Calculated properties

formula	system	method	lowest Wiberg bond order from Ni to the ligand's ring N	highest Wiberg bond order from Ni to the ligand's ring N	Wiberg bond index between nickel and the aqua ligand
aqueous-phase [Ni(C₃H₄N₂)₂(H₂O)₄]2+	octahedral, triplet, ligand bound by 2 ring N, protonated at ring N ×2; ligand, in any protonation state: pyrazole	ωB97M-V/SMD//B3LYP-D4 with no outer waters	0.22	0.23	0.15